BaCd2(PO4)2 (space group R-3, rhombohedral)
functional: r2SCAN shifted to the HSE06 gap
refractive index at 589 nm (across c): 1.77
refractive index at 589 nm (along c): 1.78

C12H19Cl3O3Si2 (space group P-1)
functional: r2SCAN+rVV10 shifted to the HSE06 gap
refractive index at 589 nm (at 39° from b): 1.60
refractive index at 589 nm (at 24° from a): 1.77
refractive index at 589 nm (at 41° from c): 1.79

La4O4ICl3 (space group P4mm, tetragonal)
functional: r2SCAN+rVV10 shifted to the HSE06 gap
refractive index at 589 nm (across c): 2.08
refractive index at 589 nm (along c): 2.04

PbThI6 (space group P-31c, trigonal)
functional: r2SCAN+rVV10 shifted to the HSE06 gap
refractive index at 589 nm (across c): 2.49
refractive index at 589 nm (along c): 2.52

InSnVF6 (space group P1, triclinic)
functional: r2SCAN+U+rVV10 shifted to the HSE06 gap
refractive index at 589 nm (at 47° from a): 1.81
refractive index at 589 nm (at 43° from a): 1.85
refractive index at 589 nm (at 23° from c): 1.90

GdZn3N3 (space group P63/mmc, hexagonal)
functional: r2SCAN shifted to the HSE06 gap
refractive index at 589 nm (across c): 2.83
refractive index at 589 nm (along c): 2.76

MgHgS2 (space group Cm, monoclinic)
functional: r2SCAN shifted to the HSE06 gap
refractive index at 589 nm (at 48° from c): 2.57
refractive index at 589 nm (at 38° from a): 2.58
refractive index at 589 nm (along b): 2.72

LiLa2AgO2Se2 (space group P-4m2, tetragonal)
functional: r2SCAN shifted to the HSE06 gap
refractive index at 589 nm (across c): 2.57
refractive index at 589 nm (along c): 2.51

Ce4ZrO10 (space group R-3m, rhombohedral)
functional: r2SCAN shifted to the HSE06 gap
refractive index at 589 nm (across c): 2.48
refractive index at 589 nm (along c): 2.51

KGdP2O7 (space group C2)
functional: r2SCAN shifted to the HSE06 gap
refractive index at 589 nm (at 27° from c): 1.59
refractive index at 589 nm (at 36° from a): 1.60
refractive index at 589 nm (along b): 1.61

C10H6F4I2N2S (space group P-1, triclinic)
functional: r2SCAN+rVV10 shifted to the HSE06 gap
refractive index at 589 nm (at 24° from b): 1.75
refractive index at 589 nm (at 43° from c): 1.93
refractive index at 589 nm (at 37° from a): 2.16

beta-Cu3V2O8
functional: r2SCAN shifted to the HSE06 gap
refractive index at 589 nm (at 44° from c): 2.18
refractive index at 589 nm (along b): 2.34
refractive index at 589 nm (at 23° from a): 2.35

K2TcI2Br4 (space group C2/m)
functional: r2SCAN+rVV10 shifted to the HSE06 gap
refractive index at 589 nm (at 15° from c): 2.40
refractive index at 589 nm (along b): 2.40
refractive index at 589 nm (at 50° from a): 2.75

C12H14Cl4N2Pt (space group P-1)
functional: r2SCAN+rVV10 shifted to the HSE06 gap
refractive index at 589 nm (at 43° from b): 1.64
refractive index at 589 nm (at 46° from c): 1.98
refractive index at 589 nm (at 38° from a): 2.01

AgCoS2 (space group R-3m, rhombohedral)
functional: r2SCAN shifted to the HSE06 gap
refractive index at 589 nm (across c): 3.63
refractive index at 589 nm (along c): 3.61

γ-Cu2V2O7
functional: r2SCAN shifted to the HSE06 gap
refractive index at 589 nm (at 52° from b): 2.15
refractive index at 589 nm (at 41° from b): 2.27
refractive index at 589 nm (at 46° from c): 2.35

Na2NdBiTe4 (space group P2/m, monoclinic)
functional: r2SCAN+rVV10 shifted to the HSE06 gap
refractive index at 589 nm (nearly perpendicular to the ab plane): 3.46
refractive index at 589 nm (at 6° from a): 3.87
refractive index at 589 nm (along b): 4.15

Li2BeSiTe4 (space group I-4, tetragonal)
functional: r2SCAN+rVV10 shifted to the HSE06 gap
refractive index at 589 nm (across c): 2.77
refractive index at 589 nm (along c): 2.80

Cd2ZnS3 (space group Imm2)
functional: r2SCAN shifted to the HSE06 gap
refractive index at 589 nm (along a): 2.44
refractive index at 589 nm (along b): 2.46
refractive index at 589 nm (along c): 2.45

RbAlF4 (space group I4/mcm, tetragonal)
functional: r2SCAN shifted to the HSE06 gap
refractive index at 589 nm (across c): 1.41
refractive index at 589 nm (along c): 1.40

RaThN2 (space group P63/mmc, hexagonal)
functional: r2SCAN shifted to the HSE06 gap
refractive index at 589 nm (across c): 2.98
refractive index at 589 nm (along c): 3.24

C18H32Cl2CoN12O4 (space group P-1, triclinic)
functional: r2SCAN+rVV10 shifted to the HSE06 gap
refractive index at 589 nm (at 29° from b): 1.59
refractive index at 589 nm (at 42° from c): 1.60
refractive index at 589 nm (at 55° from a): 1.62

C19H16N2O4 (space group P1, triclinic)
functional: r2SCAN+rVV10 shifted to the HSE06 gap
refractive index at 589 nm (nearly perpendicular to the bc plane): 1.59
refractive index at 589 nm (at 10° from b): 1.89
refractive index at 589 nm (at 30° from c): 2.37

NaBiCd2F8 (space group I4/mmm, tetragonal)
functional: r2SCAN shifted to the HSE06 gap
refractive index at 589 nm (across c): 1.65
refractive index at 589 nm (along c): 1.66

C7H6N2S (space group P21/m, monoclinic)
functional: r2SCAN+rVV10 shifted to the HSE06 gap
refractive index at 589 nm (at 44° from a): 1.57
refractive index at 589 nm (along b): 1.99
refractive index at 589 nm (at 41° from c): 2.37

KCaErCl6 (space group P-31c, trigonal)
functional: r2SCAN+rVV10 shifted to the HSE06 gap
refractive index at 589 nm (across c): 1.66
refractive index at 589 nm (along c): 1.65

CuBr2·4H2O (space group P21/c)
functional: r2SCAN+rVV10 shifted to the HSE06 gap
refractive index at 589 nm (nearly perpendicular to the ab plane): 1.65
refractive index at 589 nm (at 4° from a): 1.86
refractive index at 589 nm (along b): 1.97

double perovskite Sr2YBiO6
functional: r2SCAN shifted to the HSE06 gap
refractive index at 589 nm (nearly perpendicular to the ab plane): 2.01
refractive index at 589 nm (along b): 2.02
refractive index at 589 nm (at 5° from a): 2.03

GeF2 (space group Pnma, orthorhombic)
functional: r2SCAN+rVV10 shifted to the HSE06 gap
refractive index at 589 nm (along a): 1.78
refractive index at 589 nm (along b): 1.82
refractive index at 589 nm (along c): 1.72

TcF6 (space group Pnma, orthorhombic)
functional: r2SCAN+rVV10 shifted to the HSE06 gap
refractive index at 589 nm (along a): 1.89
refractive index at 589 nm (along b): 1.74
refractive index at 589 nm (along c): 1.65

double perovskite Sr2NdTaO6
functional: r2SCAN shifted to the HSE06 gap
refractive index at 589 nm (perpendicular to the ab plane): 2.00
refractive index at 589 nm (along b): 2.01
refractive index at 589 nm (along a): 2.01

Na2TlRhCl6 (space group R3, rhombohedral)
functional: r2SCAN+rVV10 shifted to the HSE06 gap
refractive index at 589 nm (across c): 2.03
refractive index at 589 nm (along c): 2.05